Calculated properties

We ran EAM (force field) on AgAu7 (Pmmm) (+0.75% uniaxial deformation along [001]) and found that its strain energy per atom is 0.133 meV per atom and its uniaxial stress (tension positive) is 0.340 GPa.

We ran PET-OMat-S (machine-learned potential) on Sn6BiAs3 (R-3m) and found that its volume is 33.3 Å^3/atom.

We ran LDA on ZnSiN2 (zinc silicon nitride) (P-6m2) and found that its wavenumber of the lowest-lying optical phonon at the Brillouin zone centre (negative if imaginary) is -385.8 1/cm.

When In3GaTe2Se2 (P3m1) (-4.5% uniaxial strain along [1-100]) is calculated with r²SCAN+rVV10 (remark: without LO-TO splitting), the highest optical phonon frequency at Γ is 256 1/cm.

When CuPt-ordered As2GaIn (R3m) is calculated with SevenNet-0+D3(BJ) (machine-learned potential), the volume is 25.7 Å^3/atom.

When Mg2SiO4 (dimagnesium silicate) (Fd-3m) (biaxially strained by -3% in the (001) plane, cell otherwise fixed) is calculated with PBEsol, the strain energy per atom is 25.99 meV per atom and the mean in-plane stress σ_∥ (positive = tensile) is -15.33 GPa.

When rutile-type zirconium(IV) oxide ((100) biaxial strain, ε = -2.4%) is calculated with PBE, the wavenumber of the lowest-lying optical phonon at the Brillouin zone centre (negative if imaginary) is 121.0 1/cm, the average ε_∞ is 5.058 and the long-wavelength refractive index n_∞ averaged over polarisation directions is 2.249. When unstrained ZrO2 (cubic, Fm-3m) is measured, the refractive index is 2.15 (single crystal, at 589 nm). When unstrained ZrO2 (phase not stated) is measured, the electronic permittivity is 4.8 (from refractive index squared).

We ran PBEsol on Ge4PdPt2Ru (Pm) and found that its calculated density is 11.72 g/cm³, its mean distance to the closest neighbouring atom is 2.472 Å, its cell parameter a is 5.556 Å, its cell length b is 3.646 Å, its unit cell dimension c is 6.213 Å and its lattice parameter β (conventional cell) is 90.29 deg.

When LiLu2Pt (Fm-3m) (-0.8% uniaxial deformation along [001]) is calculated with SevenNet-l3i5 (machine-learned potential), the strain energy per atom is 0.207 meV per atom and the uniaxial stress (tension positive) is -0.406 GPa.

When Hf3Ru2CoAs3 (Amm2) is calculated with PBE, the cell parameter a is 3.913 Å, the cell length b is 11.37 Å, the unit cell dimension c is 6.425 Å, the calculated density is 11.86 g/cm³, the mean distance to the closest neighbouring atom is 2.541 Å and the smallest first-neighbour distance of ruthenium is 2.525 Å.

When a 2D form of Bi2GeTe4 (ε_biax = +2% in plane) is calculated with PBEsol (remark: doubtful), the valence band maximum below the vacuum level is 5.35 eV.

When AsGaInSb (Pm) ((010) biaxial strain, ε = -1.5%) is calculated with PBEsol, the strain energy per atom is 4.279 meV per atom and the mean in-plane stress σ_∥ (positive = tensile) is -1.552 GPa.

We ran PBEsol on Co3Ni2Si10 (C2/m) (-3% uniaxial deformation along [100]) and found that its volume is 12.4 Å^3/atom.

When C15 NbCr2 (Fd-3m) (+2% biaxial strain in the (111) plane) is calculated with r2SCAN, the mean density of states in a window of roughly ±0.2 eV centred on E_F is 0.919 states/eV per atom.

We ran LDA on Se (elemental selenium) (P3_121) (applied [11-20]–[1-100] shear of +4.5%) and found that its calculated band gap is 0.19 eV. Measurements on unstrained Se (hexagonal, P3121) find a band gap of 1.74 eV (300 K, direct).

We ran PET-OMat-S (machine-learned potential) on NiPtRu2 (P-6m2) and found that its E_form is 0.15 eV atom⁻¹.

When CoCu3 (Pm-3m) is calculated with PBE, the mean density of states in a window of roughly ±0.2 eV centred on E_F is 1.060 states/eV per atom, the average band velocity magnitude at E_F is 2.173 10⁵ m/s, the electron spin polarization in an energy window around E_F is -71.85 % and the largest local spin magnetic moment μ_spin is 1.400 Bohr magnetons.

We ran LDA on CdZnV2O7 (C2) (+1.5% biaxial strain in the (001) plane) and found that its strain energy per atom is 1.364 meV per atom and its mean in-plane stress σ_∥ (positive = tensile) is 1.405 GPa.

When LiO6Pb2Re (Fm-3m) is calculated with SevenNet-l3i5 (machine-learned potential), the volume is 12.9 Å^3/atom.

We ran PBEsol on a 2D form of CNb2O2 (ε_biax = +2% in plane) and found that its mean distance to the closest neighbouring atom is 2.119 Å, its distance between the outermost atomic planes is 4.530 Å, its smallest first-neighbour distance of niobium is 2.097 Å and its longest Nb bond length in the first coordination shell is 2.207 Å.

We ran PBEsol on Sn2GeSi (R3m) and found that its cell parameter a is 4.278 Å, its unit cell dimension c is 20.95 Å, its calculated density is 5.073 g/cm³ and its mean distance to the closest neighbouring atom is 2.608 Å.

We ran rev-vdW-DF2 on WMoS2Se2 (P-6m2) (-3.6% biaxial strain in the (0001) plane) (remark: without LO-TO splitting) and found that its highest optical phonon frequency at Γ is 434 1/cm.

When AsBGaP (P3m1) is calculated with r2SCAN, the E_form is -0.05 eV atom⁻¹.

When Al4Sn (R-3m) is calculated with PET-OMat-S (machine-learned potential), the E_form is 0.13 eV atom⁻¹.

When Li2MnO8Ta3 (R3m) is calculated with PW91, the mean density of states in a window of roughly ±0.4 eV centred on E_F is 0.289 states/eV per atom, the electron spin polarization in an energy window around E_F is 6.12 % and the largest local spin magnetic moment μ_spin is 3.992 Bohr magnetons.

We ran PBE on TiSi2O6 (C222) (+3% biaxial strain in the (001) plane, other dimensions held) and found that its strain energy per atom is 19.12 meV per atom and its mean in-plane stress σ_∥ (positive = tensile) is 6.374 GPa.

We ran PET-MAD-S 1.6 (machine-learned potential) on MoN3W2 (P-62c) ((11-20) biaxial strain, ε = -1%) and found that its volume is 10.0 Å^3/atom.

When Hf3N4Ti (Cmmm) is calculated with PBEsol, the E_form is -1.87 eV atom⁻¹.

We ran PBEsol on CdSeSn2Te2 (P3m1) (in the Sn2GeSeTe2 lattice) and found that its shear modulus (VRH average) is 21.06 GPa, its polycrystalline Young's modulus (Hill) is 55.94 GPa, its C11 is 83.72 GPa, its C12 is 36.21 GPa, its C13 is 44.13 GPa and its C33 is 72.60 GPa.

We ran SevenNet-0 (machine-learned potential) on As2O8OsTa (I-4) (remark: without LO-TO splitting) and found that its highest optical phonon frequency at Γ is 750 1/cm.

When La2TiCoS6 (Fm-3m) is calculated with SevenNet-l3i5 (machine-learned potential), the volume is 19.8 Å^3/atom.

We ran r2SCAN on AlInSb2 (R3m) and found that its calculated band gap is 0.84 eV.